PBEsol+DMFT predicts that rhombohedral Ni2MgAsO6 (R3) has a maximum dynamically screened moment of a d shell in the paramagnetic state of 1.691 Bohr magnetons and a maximum instantaneous local moment of a d shell of 1.821 Bohr magnetons.
HSE03 gives the (100) surface of Ca2CdSb2 (Pnma) (10.7 Å film) a calculated band gap of 1.16 eV.
HSE06 gives a neutral Pt-on-Ag antisite in tetragonal AgPt2Mn (P4/mmm) (32-atom cell) an electronic density of states near the Fermi level (within about 0.4 eV) of 0.331 states/eV per atom, a total spin moment per cell of 0.000 Bohr magnetons and a maximum site-projected spin moment of 4.345 Bohr magnetons.
rVV10 gives a sheet of SnPO3F (P21/c) (2 layers) an ionization potential of 6.83 eV.